crystal & system & theory & remark & result \\
\hline
amorphous Al2O3 on amorphous InGaZnO4 & Ga vacancy with added 2 H (charge +1; 2.0 Å into the amorphous InGaZnO4 from the interface; nearest its centre are H at 1.4 Å, O at 1.5 Å and O at 1.6 Å) in a stack & PBEsol on HSE06 geometries & atoms' shifts narrowly missed their lab check; one small model of the interface; includes a wider rearrangement of the stack; a lower structure may be missing & initial-state Zn 2p BE with the defect minus that without it, for one atom 4.3 Å from the defect center 0.34 eV; initial-state Ga 2p BE with the defect minus that without it, for one atom 4.7 Å from the defect center 0.35 eV \\
amorphous HfO2 on an amorphous InGaZn4O7 substrate & O vacancy with added NH (charge 0; 1.2 Å into the amorphous InGaZn4O7 from the interface; nearest its centre are H at 0.5 Å, N at 0.5 Å and Ga at 2.0 Å) in a stack & PBEsol on HSE06 geometries & atoms' shifts narrowly missed their lab check; one small model of the interface & initial-state Zn 2p BE with the defect minus that without it, for one atom 3.5 Å from the defect center -0.01 eV; initial-state O 1s BE with the defect minus that without it, for one atom 3.7 Å from the defect center 0.05 eV \\
amorphous SiO2 on amorphous InGaZnO4 & O vacancy with added H (charge +3; 1.8 Å into the amorphous InGaZnO4 from the interface; nearest its centre are H at 0.0 Å, O at 1.0 Å and O at 1.8 Å) in a stack & PBEsol on HSE06 geometries & atoms' shifts narrowly missed their lab check; one small model of the interface; includes a wider rearrangement of the stack; atoms move off their sites; the passivant doesn't stay bonded at the defect & defect-induced Zn 2p core-level binding energy shift (initial-state approximation, single atom at 3.1 Å from the defect centre, lower-valued of 2 groups there) 0.47 eV; initial-state Zn 2p core-level shift (CLS) in binding energy due to the defect for a single atom at 3.1 Å from its centre (higher in value of 2 inequivalent sites there) 1.54 eV; initial-state O 1s BE with the defect minus that without it, for one atom 3.1 Å from the defect center 1.42 eV; defect-induced initial-state O 1s binding-energy shift for one atom 3.3 Å from the defect center (3rd highest value among 3 site types at that distance) 0.49 eV; defect-induced O 1s core-level binding energy shift (initial-state approximation, single atom at 3.3 Å from the defect centre, 2nd highest in value of 3 groups there) 0.56 eV; defect-induced ΔEB(O 1s) (initial state, one atom 3.3 Å from the defect center, highest of 3 distinct values there) 1.45 eV \\
amorphous Al2O3 on an amorphous InGa3Zn2O8 substrate & O vacancy with added 2 H (charge +4; 0.7 Å into the amorphous InGa3Zn2O8 from the interface; nearest its centre are O at 1.4 Å, Ga at 1.8 Å and O at 1.9 Å) in a stack & PBEsol on HSE06 geometries & atoms' shifts narrowly missed their lab check; one small model of the interface; includes a wider rearrangement of the stack; the passivant doesn't stay bonded at the defect & initial-state Zn 2p BE with the defect minus that without it, for one atom 5.5 Å from the defect center 0.44 eV \\
amorphous HfO2 on an amorphous In3GaZn2O8 substrate & O vacancy (charge 0; 1.6 Å into the amorphous In3GaZn2O8 from the interface; nearest its centre are Zn at 1.9 Å, In at 2.2 Å and In at 2.2 Å) in a stack & PBEsol on HSE06 geometries & atoms' shifts narrowly missed their lab check; one small model of the interface & initial-state Zn 2p BE with the defect minus that without it, for one atom 1.9 Å from the defect center 0.70 eV; defect-induced In 3d core-level binding energy shift (initial-state approximation, single atom at 2.2 Å from the defect centre, lower-valued of 2 groups there) 0.29 eV; initial-state In 3d core-level shift (CLS) in binding energy due to the defect for a single atom at 2.2 Å from its centre (higher in value of 2 inequivalent sites there) 0.44 eV; initial-state Hf 4f BE with the defect minus that without it, for one atom 2.4 Å from the defect center 0.13 eV; initial-state O 1s BE with the defect minus that without it, for one atom 2.4 Å from the defect center 0.58 eV; defect-induced O 1s core-level binding energy shift (initial-state approximation, single atom at 2.6 Å from the defect centre, lower-valued of 2 groups there) 0.34 eV \\